Simulation summary

With HSE06 on r2SCAN geometries, we obtain for a Ga atom (bonded to 5 O; 3.35 Å from the defect) at an O vacancy holding one H (charge +1; as H on metal; the missing O was bonded to 1 In, 1 Ga and 1 Zn; nearest metals Zn at 2.0 Å, Ga at 2.0 Å, In at 2.5 Å, Ga at 2.7 Å and Ga at 3.1 Å) in glassy InGaZnO₄ (remark: such values missed their lab check; a learned potential made the glass; the sign means little, as η is near 1) a ⁷¹Ga quadrupolar coupling constant C_Q of -10.3 MHz.